Computed values

At the LAK on r2SCAN geometries level, ZnSe (F-43m) with Na replacing 3.12% of the Zn atoms (6.9×10²⁰ cm⁻³) (regularly spaced neutral dopants, constrained to the pristine r2SCAN cell, no SO coupling) (remark: not checked against measurements) shows a Fermi energy measured down from the top of the valence band in the dopant-free host with as many holes and a uniform neutralizing background of 0.140 eV. According to TASK on r2SCAN geometries, AlAs (F-43m) with Zn replacing 3.12% of the Al atoms (6.8×10²⁰ cm⁻³) (regularly spaced neutral dopants, constrained to the pristine r2SCAN cell, no SO coupling) (remark: not checked against measurements) has a VBM position above E$_{F}$ of 0.130 eV and an ε$_{c}$ − ε$_{F}$ of 2.527 eV.